Simulation summary

With PBE0-D3(BJ)//ωB97X-D3(BJ), we obtain for the gas-phase dissociative ionization e⁻ + Zr(OMe)4(OMe2) → Zr(OMe)3(OMe2) + OCH3⁺ (rearranged) + 2 e⁻ (remark: not checked against measurements) an Eth (thermochemical, 0 K) of 11.98 eV.
Calculations on the gas-phase ion-pair formation e⁻ + Htriaz → triaz⁺ + H⁻ + e⁻ (parent molecule: 1,3-diisopropyltriazene, triaz: the neutral radical of the 1,3-diisopropyltriazenido ligand) with CCSD(T)//ωB97X-D3(BJ) (remark: not checked against measurements) yield an Eth (thermochemical, 0 K) of 9.67 eV.
Calculations on the gas-phase ion-pair formation e⁻ + TeMe(NHtBu) → Te(NHtBu)⁺ + CH3⁻ + e⁻ with CCSD(T)//ωB97X-D3(BJ) (remark: not checked against measurements; a ground state's spin is unsure) yield an Eth (thermochemical, 0 K) of 9.50 eV.
Calculations on the gas-phase dissociative ionization e⁻ + Hf(NHMe)(NMe2)3 → Hf(NMe2)3⁺ + NHMe + 2 e⁻ with PBE0-D3(BJ)//ωB97X-D3(BJ) (remark: not checked against measurements) yield an Eth (thermochemical, 0 K) of 9.39 eV.
With PBE0-D3(BJ)//ωB97X-D3(BJ), we obtain for the gas-phase dissociative ionization e⁻ + Pt(CO)3(NMe3) → Pt(CO)2(NMe3)⁺ + CO + 2 e⁻ (remark: not checked against measurements) an Eth (thermochemical, 0 K) of 8.01 eV.
With ωB97M-V//ωB97X-D3(BJ), we obtain for NCO⁻ formation from gaseous Y(NCO)3 by electron-induced ion-pair dissociation, leaving Y(NCO)2⁺ (remark: not checked against measurements) an Eth (thermochemical, 0 K) of 8.16 eV.
With CCSD(T)//ωB97X-D3(BJ), we obtain for the gas-phase dissociative electron attachment e⁻ + Mo(EtCp)H2 → MoH2 + EtCp⁻ (remark: not checked against measurements) an Eth (thermochemical, 0 K) of 1.89 eV.
With r2SCAN-D4//ωB97X-D3(BJ), we obtain for the gas-phase dissociative ionization e⁻ + BMe3(SMe2) → BMe3 + Me2S⁺ + 2 e⁻ (remark: not checked against measurements) an Eth (thermochemical, 0 K) of 8.71 eV.
Calculations on the gas-phase dissociative ionization e⁻ + ScCl3(py) → ScCl3 + pyridine⁺ + 2 e⁻ (py: pyridine) with r2SCAN-D4//ωB97X-D3(BJ) (remark: not checked against measurements) yield an Eth (thermochemical, 0 K) of 10.53 eV.
Calculations on the gas-phase dissociative ionization e⁻ + MgCp(OtBu) → Mg(OtBu)⁺ (rearranged) + Cp + 2 e⁻ with r2SCAN-D4//ωB97X-D3(BJ) (remark: not checked against measurements) yield an Eth (thermochemical, 0 K) of 10.46 eV.
With CCSD(T)//ωB97X-D3(BJ), we obtain for the gas-phase dissociative ionization e⁻ + HfI(NMe2) → HfI + NMe2⁺ (rearranged) + 2 e⁻ (remark: not checked against measurements) an Eth (thermochemical, 0 K) of 9.98 eV.
With ωB97M-V//ωB97X-D3(BJ), we obtain for the gas-phase ion-pair formation e⁻ + Fe(dmbd)(CO)3 → Fe(dmbd)(CO)2⁻ + CO⁺ + e⁻ (dmbd: 2,3-dimethylbutadiene) (remark: not checked against measurements; the double hybrid and the other functionals disagree) an Eth (thermochemical, 0 K) of 14.38 eV.